Calculated properties

Compound, Symmetry, Method, Result
LaPd2Sn2, C2/m, r2SCAN meta-GGA, Pd quadrupolar coupling magnitude 45.9 MHz; highest nuclear quadrupole resonance frequency of palladium 12.8 MHz; principal EFG component Vzz at the Sn site 12.6 ×10²¹ V/m²; Sn-site field-gradient asymmetry parameter 0.14
C14H40N6O16, No. 2, r2SCAN+rVV10, n(N 2p) per atom summed over filled states 3.9; VBM-referenced center of mass of the occupied N 2p partial DOS -7.11 eV
hexagonal GaTe, P63/mmc, r2SCAN+rVV10, energy separation between the two highest valence bands 0.94 eV
ZnFeGeO4, No. 91, r2SCAN+U, electron DOS effective mass 0.30 mₑ; 300 K effective density of conduction-band states NC 4e+18 cm⁻³; energy of the next same-spin conduction band above the lowest conduction band 2.10 eV; hole density-of-states effective mass 23 mₑ; effective density of states in the valence band at 300 K 2.8e+21 cm⁻³; separation of the two highest valence bands in the VBM spin channel 0.00 eV
LaSiF, Cmcm, r2SCAN meta-GGA, "Drude plasma energy ħΩ_p 2.04 eV; √⟨v_F²⟩ 4.00 ×10⁵ m/s; product of electrical resistivity ρ and carrier mean free path λ 51.9 ×10⁻¹⁶ Ω m²; smallest intraband plasma frequency 0.65 eV; ωp,max 2.58 eV; figure of merit ρλ along the optimal transport axis 36.4 ×10⁻¹⁶ Ω m²"
YSc3Zn4, P4/mmm, r2SCAN meta-GGA, mean atoms-in-molecules (AIM) charge on Y 1.48 e; mean atoms-in-molecules (AIM) charge on Sc 1.44 e; mean atoms-in-molecules (AIM) charge on Zn -1.45 e
Sc2IrAg, No. 225, r2SCAN meta-GGA, n(Sc 3d) per atom summed over filled states 1.9; Sc 3d-band center vs. EF (occupied states) -2.42 eV; n(Ir 5d) per atom summed over filled states 8.1; Ir 5d-band center vs. EF (occupied states) -2.83 eV; n(Ag 4d) per atom summed over filled states 9.7; Ag 4d-band center vs. EF (occupied states) -5.76 eV
Cr5Ta3N4, No. 99, r2SCAN meta-GGA, distance between the nearest chromium and nitrogen atoms 1.93 Å; distance between the nearest tantalum and nitrogen atoms 2.14 Å